{"compound": "MgBe5S2Te4", "space_group": "P3m1, trigonal", "system": "uniaxial strain ∥ [0001]: +3%, transverse dimensions constant", "method": "DFT (PBEsol)", "minimum optical phonon frequency ω_min at the Γ point (imaginary modes negative) [1/cm]": 31.73}
{"compound": "PtIn2", "space_group": "Fm-3m", "system": "+0.75% uniaxial strain along [110]", "method": "WC", "minimum optical phonon frequency ω_min at the Γ point (imaginary modes negative) [1/cm]": 130.3}
{"compound": "Na3SbS4", "space_group": "P-43m, cubic", "method": "PET-OMAD-S (machine-learned potential)", "minimum optical phonon frequency ω_min at the Γ point (imaginary modes negative) [1/cm]": 46.71}
{"compound": "Ga7Sb5As2", "space_group": "R3m, rhombohedral", "system": "at 2 GPa", "method": "PET-OMAD-S+D3(BJ) (machine-learned potential)", "minimum optical phonon frequency ω_min at the Γ point (imaginary modes negative) [1/cm]": 24.36}
{"compound": "WCu2Ni", "space_group": "P4/mmm, tetragonal", "system": "in the unit cell of WRu2Ni", "method": "HSE06 hybrid DFT", "minimum optical phonon frequency ω_min at the Γ point (imaginary modes negative) [1/cm]": 135.0}
{"compound": "BaSrPdGa", "space_group": "R3m, rhombohedral", "system": "at 4 GPa", "method": "r2SCAN meta-GGA", "minimum optical phonon frequency ω_min at the Γ point (imaginary modes negative) [1/cm]": 58.07}
{"compound": "MoIr2Cu", "space_group": "I4/mmm", "method": "HSE06 hybrid DFT", "minimum optical phonon frequency ω_min at the Γ point (imaginary modes negative) [1/cm]": 146.6}
{"compound": "BaLaS2F", "space_group": "P4/nmm", "method": "HSE06 hybrid DFT", "minimum optical phonon frequency ω_min at the Γ point (imaginary modes negative) [1/cm]": 15.51}
{"compound": "Nb4W", "space_group": "R-3m, rhombohedral", "method": "DFT (PBEsol)", "minimum optical phonon frequency ω_min at the Γ point (imaginary modes negative) [1/cm]": 144.8}
{"compound": "ordered Hg0.4Zn0.6S", "space_group": "R3m, rhombohedral", "system": "uniaxial strain ∥ [11-20]: +2%, transverse dimensions constant", "method": "r2SCAN meta-GGA", "minimum optical phonon frequency ω_min at the Γ point (imaginary modes negative) [1/cm]": 22.56}
{"compound": "ordered ZnS0.25Se0.25Te0.5", "space_group": "Cm, monoclinic", "system": "uniaxial strain ε = -3% along [010]", "method": "Stillinger-Weber (force field)", "minimum optical phonon frequency ω_min at the Γ point (imaginary modes negative) [1/cm]": 77.52}
{"compound": "Mg3Zn2Se2Te3", "space_group": "R3m", "method": "DFT (PBEsol)", "minimum optical phonon frequency ω_min at the Γ point (imaginary modes negative) [1/cm]": 25.79}